Computed values

- 4H-CSi, F on the C site, 4H polytype, charge 0, spin 1/2, on the quasi-cubic site of C, about Cs symmetry, nucleus: Si with 4 C at 1.88 to 1.89 Å, 4.93 Å from the atom with the most spin, mean of 2 alike: DFT-HSE06 net spin within the atom's Voronoi cell 0.008 electrons, s-orbital spin population in the atom's PAW sphere 0.003 electrons, p-projected spin magnetization within the atom's PAW sphere 0.003 electrons
- initially bare Ge(100), with buckled dimers (p(2×2)), after adsorbing 12.5 Cl per nm², removal of one surface atom as GeCl2(g), 1.28 nm² cell: HSE06//r2SCAN+rVV10 (remark: not checked against measurements; a rebuilt layer, which a real surface needn't reach; an upper bound) lowest-energy removal cost among the sites examined, any ligands taken off the surface 1.30 eV
- amorphous oxide of In and Ga in the atomic ratio 1:5, 108 O atoms, undefected host, quenched structure no. 1: r2SCAN with semicore states (remark: such values missed their lab check; a learned potential made the glass) avg. ¹⁷O QCC magnitude (C_Q, all sites) 4.80 MHz, mean abs(C_Q) of ¹⁷O (91 sites, O–metal CN = 3) 5.20 MHz, mean abs(C_Q) of ¹⁷O (16 sites, O–metal CN = 4) 2.50 MHz
- wurtzite Ga0.75Sc0.25N doped with 8.33% Al on the cation sites, zero pressure, one Ga32Sc12Al4N48 SQS: r2SCAN+rVV10 (remark: not checked against measurements) piezoelectrically stiffened longitudinal sound velocity along the c axis 7.50 km s⁻¹
- α-Al2O3 (0001) (hydroxylated, bridging OH: 15.3 nm⁻²), Br atom (no bond to the surface; accepting 3 H bonds from O) of reacted HBr (split into Br (with no bond to the surface) and H (on O)), at a coverage of 0.73/nm²: r2SCAN ΔSCF on r2SCAN+rVV10 geometries (remark: not checked against measurements; other products may be lower) Br 3d5/2 BE shift (reference: Br attached to H in HBr vapor) -5.24 eV, Br 3d5/2 CLS in the initial-state approximation, relative to Br bonded to H in isolated HBr molecules -3.39 eV, screening term in ΔE_B(Br 3d5/2) relative to H-bound Br in HBr(g) -1.85 eV
- Ir (Fm-3m), C trapped at a vacancy, C next to 5 Ir, including the vacancy's formation, C taken from diamond: PBEsol on rescaled r2SCAN geometries (remark: not checked against measurements) solution energy without ZPE correction 3.41 eV
- P42/nmc-phase HfO2 with 12.5% Y and 6.25% Ti cation substitution, compensated by vacancies on 3.12% of the O sites, zero pressure, one Hf26Y4Ti2O62 SQS: r2SCAN+rVV10 (remark: the tetragonal cell is distorted, and is tetragonal only on average) effective coordination number (ECN) of Y 7.7, d_mean(Y), bond length 2.315 Å, effective coordination number (ECN) of Hf 6.7, d_mean(Hf), bond length 2.135 Å, effective coordination number (ECN) of Ti 4.6, d_mean(Ti), bond length 1.910 Å
- solid Ga(hfac)(Me)2, molecular crystal, space group I41/a, 8 formula units per primitive cell, hypothetical packing copied from the In analogue, an ordered model of a disordered crystal: rev-vdW-DF2 density 1.880 g/cm^3, lattice constant a 19.946 Å, lattice constant c 10.901 Å
- ferroelectric LiNbO3, Ru on the Nb site: DD-RSH-CAM (remark: less sure for a partly filled d or f shell) (+3/+2) defect level above the top of the valence band 1.22 eV, (+3/+2) defect level below the bottom of the conduction band 5.08 eV, (0/−1) defect level above the top of the valence band 3.48 eV, (0/−1) defect level below the bottom of the conduction band 2.82 eV, (−1/−2) defect level above the top of the valence band 3.98 eV, (−1/−2) defect level below the bottom of the conduction band 2.31 eV
- hydroxylated m-ZrO2(-111) slab carrying 4.5 bridging OH per nm², reaction Hf(NO3)4 → Hf(NO3)3* + NO3*, supercell area of 1.33 nm²: rev-vdW-DF2//r2SCAN+rVV10 (remark: not checked against measurements) ΔE_r for forming the adsorbed products from the non-interacting reactants, with the surface annealed -2.88 eV
- GaSb (F-43m, cubic), γ-line for a rigid shift of 1/2[1-10] on the (111) plane, shuffle plane, 2% in-plane biaxial compression: PBEsol on r2SCAN geometries (remark: not checked against measurements) unstable stacking fault energy γ_usf with relaxation only normal to the slip plane 802 mJ/m²
- gas-phase ligand substitution of AlF3 with SiH3N(CH3)2, giving Al(N(CH3)2)F2 and releasing SiH3F: PW6B95-D3(BJ)//ωB97X-D3(BJ) (remark: not checked against measurements) H(products) − H(reactants) at 298 K -1.1 kJ/mol
- m-HfO2 (001) slab in vacuum (P21/c, 8 cation layers), zero adsorbate coverage: LDA on r2SCAN+rVV10 geometries (remark: not checked against measurements) surface energy γ (mean of both faces) 1.99 J/m2, energy measured from that of the bulk P21/c monoclinic structure 408.4 meV per cation, absolute vacuum-level difference between the two surfaces 0.01 eV
- Al7GaN8 (Cm, monoclinic), W at an interstitial site, chemically ordered alloy: DFT-HSE06 (remark: a lower state may be missing; spin-orbit coupling matters here, and is left out; less sure for a partly filled d or f shell; the host's gap may be too narrow; this method missed its lab check) (+1/0) defect level above the top of the valence band 3.70 eV, (+1/0) defect level below the bottom of the conduction band 1.53 eV
- bare ruthenium(0001), bis(ethylcyclopentadienyl)ruthenium adsorbed on a full inhibitor layer of 3-hexyne (bound by hexyne → C6H9* + ½ H2; 3.2 per nm²), 1.57 nm² periodic slab, gas held at 10 Pa: transition-state theory on rev-vdW-DF2//r2SCAN+rVV10 (remark: not checked against measurements; with estimated vibrations) log₁₀ of the equilibrium fractional surface coverage of the undissociated molecule at 250 °C, reactions excluded -8.8
- gas-phase CF3⁺ formation via e⁻ + CF3SO3H → SO2(OH) + CF3⁺ + 2e⁻, parent molecule: trifluoromethanesulfonic acid: CCSD(T)//ωB97X-D3(BJ) (remark: not checked against measurements) thermodynamic energy threshold E_thr at 0 K 11.99 eV
- aqueous wet-etch step in which water, with help from H2SO4, breaks the Si-O bond of the low-k OSG model Si(CH3)3-OSiH3, 3 more explicit waters, c(etchant) = 1 mol/L, etchant preassembled, direct reaction with no adduct, alternative to the lowest route found: r2SCAN-D4/SMD//B3LYP-D4 (remark: this method missed its lab check) Gibbs free energy of activation ΔG‡ at 25 °C for the greatest climb from the reactants or any previously reached minimum 99.3 kJ/mol
- O vacancy near the SiO2/Si3N4 interface, layer: amorphous Si3N4, distance from interface 1: 0.2 Å, bonded atoms: 2 Si: DFT-HSE06 (remark: one site in one model; the carrier is trapped on other atoms nearby; this method missed its lab check) vertical defect level above the valence band edge of amorphous Si3N4, charge state -1 to 0 1.89 eV, E(q = 0, geometry of q = -1) − E(q = 0, relaxed geometry) 1.56 eV, total mass-weighted displacement, 0/-1 3.5 amu^½ Å
- Cu substituting for one Ni atom 1.7 Å beneath the (100) surface of ferromagnetic Ni: r2SCAN+rVV10 on rescaled rev-vdW-DF2 geometries (remark: the same calculation in rev-vdW-DF2 missed its lab check on pure metals) Cu_Ni defect formation energy (μ_Cu from solid Cu, μ_Ni from ferromagnetic bulk Ni) 0.26 eV, segregation energy relative to the equivalent site 5.2 Å below the surface (negative if this site is favored) 0.06 eV
- Al2Ca (Fd-3m), Ca vacancy: r2SCAN + dilute-defect thermodynamics (remark: not checked against measurements) E_f,eff (low T, stoichiometric composition) 1.45 eV
- interstitial H near the a-Al2O3/a-SiO2 interface, 4.9 Å deep in the amorphous Al2O3 measured from interface #2, number of bonds: 1 to O for charge +1 e, 2 to Al for charge -1 e: DFT-r2SCAN (remark: one site in one model; includes a wider rearrangement of the stack; not converged with the cell's size; the same calculation in HSE06 missed its lab check) Fermi level above the amorphous Al2O3 VBM at which charge states +1 and -1 have equal formation energy 2.79 eV
- amorphous Si3N4 with 4.3 NH2 and 4.3 NH per 100 Å² of surface, tricarbonyl(trimethylenemethane)ruthenium adsorbed on a full inhibitor layer of benzenethiol (bound by PhSH + NH2* → C6H5S* + NH3; 3.4 per nm²), less one molecule per cell,, 1.16 nm² periodic slab, gas held at 10 Pa: transition-state theory on ωB97M-V//r2SCAN+rVV10 (remark: not checked against measurements; one patch of a glass that a learned potential made; the slab has a lower form; with estimated vibrations) log₁₀ of the equilibrium fractional surface coverage of the undissociated molecule at 250 °C, reactions excluded -8.6
- WOCl4 on clean C54-TiSi2(001), adsorbed as the whole molecule, 0.64 per square nanometre: rev-vdW-DF2 (remark: not checked against measurements; the thin slab distorts; the surface is metastable, as it has a lower form) E_ads (negative for stable adsorption) -5.62 eV
- the reaction Mo(OH)Cl4* → MoCl4* + OH* on Si-terminated hexagonal MoSi2(10-11): harmonic transition-state theory on r2SCAN+rVV10//rev-vdW-DF2 (remark: the same calculation in rev-vdW-DF2 missed its lab check on barriers; the surface itself rearranges) log10 of the forward rate constant in s⁻¹ at 200 °C 5.9, log10 of the forward rate constant in s⁻¹ at 300 °C 7.3, log10 of the forward rate constant in s⁻¹ at 400 °C 8.3, base-10 logarithm of the per-site reverse rate constant in s⁻¹ at 300 °C and unit coverages 6.6